DFT results

BaSrRu2O6 (No. 44), +1% biaxial strain in the (001) plane | HSE06 | magnetic moment per atom: 0.40 μB/atom
Ca4PBiO (No. 107), on the lattice of Ca4AsBiO | PBE | minimum optical phonon frequency ω_min at the Γ point (imaginary modes negative): 74.74 1/cm
Ge2SiC (No. 156), at 1 GPa | GFN1-xTB (tight binding) | near-Fermi-level density of states (DOS, window half-width ≈ 0.2 eV): 0.448 states/eV per atom | mean carrier speed at the Fermi energy: 5.318 10⁵ m/s
InAl3P4 (No. 6), at 1 GPa | PBEsol | lattice parameter a: 6.431 Å | cell parameter along the b axis: 3.913 Å | lattice parameter c: 6.778 Å | mass per unit volume: 3.112 g cm⁻³ | avg. NN distance rNN: 2.373 Å | minimum first-shell distance around P: 2.328 Å